Calculated properties

At the DFT-r2SCAN level, CaNi$_3$ZnAl (P2/m, no. 10) shows a shortest center-to-vertex distance in the Zn coordination polyhedron of 2.531 Å and a longest Zn bond length in the first coordination shell of 2.596 Å. According to DFT-HSE06, HgZn$_3$S$_2$Se$_2$ (Pm, no. 6) has a shortest center-to-vertex distance in the Zn coordination polyhedron of 2.339 Å and a longest Zn bond length in the first coordination shell of 2.496 Å. At the DFT-r2SCAN level, MgZn$_4$Se$_3$Te$_2$ (Cm, no. 8) shows a shortest center-to-vertex distance in the Zn coordination polyhedron of 2.448 Å and a longest Zn bond length in the first coordination shell of 2.650 Å. At the DFT-r2SCAN level, CdMgZnSSe$_2$ (Cc, no. 9) shows a shortest center-to-vertex distance in the Zn coordination polyhedron of 2.338 Å and a longest Zn bond length in the first coordination shell of 2.472 Å. According to DFT-HSE06, ZnTeO$_4$ (P2/c, no. 13) has a shortest center-to-vertex distance in the Zn coordination polyhedron of 1.999 Å and a longest Zn bond length in the first coordination shell of 2.206 Å.